DFT results

amorphous Ga-Zn oxide (Ga:Zn = 1:1), O vacancy (charge +1; the missing O was bonded to 1 Ga and 2 Zn; nearest metals Zn at 1.7 Å, Ga at 1.9 Å, Zn at 2.1 Å, Ga at 3.1 Å and Ga at 3.4 Å) by r2SCAN (remark: not checked against measurements; a learned potential made the glass; this form is never the stable one in HSE06) -> standard deviation of the full EPR spectrum due to In, Ga and H hyperfine splittings 42.7 mT, standard deviation of the full EPR spectrum due to In, Ga and H hyperfine splittings excluding the largest-contributing nucleus 2.8 mT, spin participation ratio (as a fraction of a cell of about 160 atoms) 0.048
a-InGaZnO4 (cooling rate 3 K/ps), O vacancy (charge +1; the missing O was bonded to 1 In and 2 Ga; nearest metals Ga at 1.8 Å, Ga at 2.0 Å, In at 2.5 Å, In at 3.2 Å and Ga at 3.7 Å) by LAK on r2SCAN geometries (remark: not checked against measurements; a learned potential made the glass; this form is never the stable one in HSE06) -> standard deviation of the full EPR spectrum due to In, Ga and H hyperfine splittings 45.7 mT, standard deviation of the full EPR spectrum due to In, Ga and H hyperfine splittings excluding the largest-contributing nucleus 21.9 mT, spin participation ratio (as a fraction of a cell of about 170 atoms) 0.054
amorphous 2:1:2 indium-gallium-zinc oxide, O vacancy (charge +1; the missing O was bonded to 1 In and 2 Ga; nearest metals Ga at 1.6 Å, Ga at 2.0 Å, In at 2.5 Å, Zn at 3.4 Å and Zn at 3.5 Å) by r2SCAN (remark: not checked against measurements; a learned potential made the glass; the structure isn't a minimum in HSE06; it may ionize in a larger cell; this form is never the stable one in HSE06) -> standard deviation of the full EPR spectrum due to In, Ga and H hyperfine splittings 109.2 mT, standard deviation of the full EPR spectrum due to In, Ga and H hyperfine splittings excluding the largest-contributing nucleus 14.8 mT, spin participation ratio (as a fraction of a cell of about 160 atoms) 0.030
amorphous gallium zinc oxide with an atomic Ga:Zn ratio of 5:1, O vacancy (charge +1; the missing O was bonded to 2 Ga and 1 Zn; nearest metals Ga at 1.8 Å, Ga at 2.1 Å, Zn at 2.4 Å, Ga at 2.8 Å and Ga at 3.2 Å) by LAK on r2SCAN geometries (remark: not checked against measurements; a learned potential made the glass; this form is never the stable one in HSE06) -> standard deviation of the full EPR spectrum due to In, Ga and H hyperfine splittings 101.6 mT, standard deviation of the full EPR spectrum due to In, Ga and H hyperfine splittings excluding the largest-contributing nucleus 11.2 mT, spin participation ratio (as a fraction of a cell of about 170 atoms) 0.041
amorphous 1:1:2 indium-gallium-zinc oxide, O vacancy (charge +1; the missing O was bonded to 1 Ga and 2 Zn; nearest metals Ga at 1.9 Å, Zn at 2.1 Å, Zn at 2.5 Å, Zn at 3.2 Å and Ga at 3.3 Å) by LAK on r2SCAN geometries (remark: not checked against measurements; a learned potential made the glass; this form is never the stable one in HSE06) -> standard deviation of the full EPR spectrum due to In, Ga and H hyperfine splittings 78.0 mT, standard deviation of the full EPR spectrum due to In, Ga and H hyperfine splittings excluding the largest-contributing nucleus 7.4 mT, spin participation ratio (as a fraction of a cell of about 160 atoms) 0.039
amorphous gallium zinc oxide with an atomic Ga:Zn ratio of 1:2, interstitial H (charge 0; with a neutral H atom or a hole on O) by LAK on r2SCAN geometries (remark: not checked against measurements; a learned potential made the glass; such forms are almost never the stable ones; some sites aren't minima in HSE06; some sites ionize in HSE06) -> standard deviation σ of the entire electron paramagnetic resonance spectrum due to indium, gallium and hydrogen hyperfine splittings, mean of 8 sites 12.4 mT, second-moment width √M2 of the whole EPR spectrum from In, Ga and H hyperfine couplings (lowest of 8 sites) 5.1 mT, greatest overall electron spin resonance rms line width due to In, Ga and H hyperfine structure among 8 sites 18.1 mT, 1σ scatter over 8 sites in the square root of the second central moment of the full ESR spectrum from In, Ga and H hyperfine splittings 4.3 mT
amorphous Ga2O3 (a-Ga2O3), O vacancy holding one H (charge 0; as H on metal; the missing O was bonded to 3 Ga; nearest metals Ga at 1.8 Å, Ga at 1.9 Å, Ga at 2.1 Å, Ga at 3.1 Å and Ga at 3.3 Å) by r2SCAN (remark: not checked against measurements; a learned potential made the glass; this form is never the stable one in HSE06) -> standard deviation of the full EPR spectrum due to In, Ga and H hyperfine splittings 105.6 mT, standard deviation of the full EPR spectrum due to In, Ga and H hyperfine splittings excluding the largest-contributing nucleus 47.9 mT, spin participation ratio (as a fraction of a cell of about 180 atoms) 0.042
amorphous Ga-Zn oxide (Ga:Zn = 2:1), O vacancy (charge +1; the missing O was bonded to 3 Ga; nearest metals Ga at 1.6 Å, Ga at 1.8 Å, Ga at 1.9 Å, Ga at 3.3 Å and Zn at 3.5 Å) by LAK on r2SCAN geometries (remark: not checked against measurements; a learned potential made the glass; it may ionize in a larger cell; this form is never the stable one in HSE06) -> standard deviation of the full EPR spectrum due to In, Ga and H hyperfine splittings 59.0 mT, standard deviation of the full EPR spectrum due to In, Ga and H hyperfine splittings excluding the largest-contributing nucleus 22.6 mT, spin participation ratio (as a fraction of a cell of about 170 atoms) 0.060
amorphous 1:3:6 indium-gallium-zinc oxide, O vacancy (charge +1; the missing O was bonded to 2 Ga and 1 Zn; nearest metals Ga at 1.6 Å, Ga at 1.8 Å, Zn at 2.5 Å, Ga at 3.4 Å and Zn at 3.5 Å) by LAK on r2SCAN geometries (remark: not checked against measurements; a learned potential made the glass; this form is never the stable one in HSE06) -> standard deviation of the full EPR spectrum due to In, Ga and H hyperfine splittings 42.7 mT, standard deviation of the full EPR spectrum due to In, Ga and H hyperfine splittings excluding the largest-contributing nucleus 19.3 mT, spin participation ratio (as a fraction of a cell of about 150 atoms) 0.061
amorphous 1:3:2 indium-gallium-zinc oxide, O vacancy (charge +1; the missing O was bonded to 2 In, 1 Ga and 1 Zn; nearest metals In at 2.1 Å, Zn at 2.2 Å, In at 2.4 Å, Ga at 3.0 Å and Zn at 3.1 Å) by HSE06 on r2SCAN geometries (remark: not checked against measurements; a learned potential made the glass; this form is never the stable one in HSE06) -> standard deviation of the full EPR spectrum due to In, Ga and H hyperfine splittings 270.9 mT, standard deviation of the full EPR spectrum due to In, Ga and H hyperfine splittings excluding the largest-contributing nucleus 21.2 mT, spin participation ratio (as a fraction of a cell of about 170 atoms) 0.053
amorphous indium zinc oxide with an atomic In:Zn ratio of 1:3, interstitial H (charge 0; as H on metal; nearest metals Zn at 1.7 Å, Zn at 2.0 Å, Zn at 2.2 Å, Zn at 2.7 Å and Zn at 2.8 Å) by LAK on r2SCAN geometries (remark: not checked against measurements; a learned potential made the glass; the structure isn't a minimum in HSE06; this form is never the stable one in HSE06) -> standard deviation of the full EPR spectrum due to In, Ga and H hyperfine splittings 15.1 mT, standard deviation of the full EPR spectrum due to In, Ga and H hyperfine splittings excluding the largest-contributing nucleus 4.6 mT, spin participation ratio (as a fraction of a cell of about 150 atoms) 0.048
amorphous In-Ga oxide (In:Ga = 3:1), O vacancy (charge +1; the missing O was bonded to 1 In and 2 Ga; nearest metals Ga at 1.7 Å, Ga at 2.2 Å, In at 2.2 Å, In at 3.2 Å and Ga at 3.2 Å) by LAK on r2SCAN geometries (remark: not checked against measurements; a learned potential made the glass; this form is never the stable one in HSE06) -> standard deviation of the full EPR spectrum due to In, Ga and H hyperfine splittings 74.2 mT, standard deviation of the full EPR spectrum due to In, Ga and H hyperfine splittings excluding the largest-contributing nucleus 29.0 mT, spin participation ratio (as a fraction of a cell of about 180 atoms) 0.043